Calculated properties

- an isolated pair of neutral Ag and Ba atoms, lowest electronic state found, head-on collision, by centre-of-mass energy: scalar-relativistic r2SCAN (remark: not checked against measurements) minimum internuclear distance at a collision energy of 1000 eV 0.729 Å, minimum internuclear distance at a collision energy of 3000 eV 0.527 Å
- cobalt–gold neutral-atom pair in isolation, lowest state identified, atoms colliding head-on, vs. initial relative kinetic energy: scalar-relativistic LDA (remark: not checked against measurements) minimum internuclear distance at a collision energy of 1 eV 1.766 Å, minimum internuclear distance at a collision energy of 3 eV 1.693 Å, minimum internuclear distance at a collision energy of 10 eV 1.541 Å, minimum internuclear distance at a collision energy of 30 eV 1.345 Å, minimum internuclear distance at a collision energy of 100 eV 1.095 Å, minimum internuclear distance at a collision energy of 300 eV 0.869 Å
- xenon–cesium neutral-atom pair in isolation, lowest state identified, atoms colliding head-on, vs. initial relative kinetic energy: scalar-relativistic LDA (remark: not checked against measurements) minimum internuclear distance at a collision energy of 1 eV 2.847 Å, minimum internuclear distance at a collision energy of 3 eV 2.528 Å, minimum internuclear distance at a collision energy of 10 eV 2.145 Å, minimum internuclear distance at a collision energy of 30 eV 1.780 Å, minimum internuclear distance at a collision energy of 100 eV 1.375 Å, minimum internuclear distance at a collision energy of 300 eV 1.044 Å
- krypton–xenon neutral-atom pair in isolation, lowest state identified, atoms colliding head-on, vs. initial relative kinetic energy: scalar-relativistic r2SCAN (remark: this method missed its lab check on noble gases' repulsion below 80 eV) minimum internuclear distance at a collision energy of 1 eV 2.841 Å, minimum internuclear distance at a collision energy of 3 eV 2.487 Å, minimum internuclear distance at a collision energy of 10 eV 2.070 Å, minimum internuclear distance at a collision energy of 30 eV 1.672 Å, minimum internuclear distance at a collision energy of 100 eV 1.273 Å, minimum internuclear distance at a collision energy of 300 eV 0.962 Å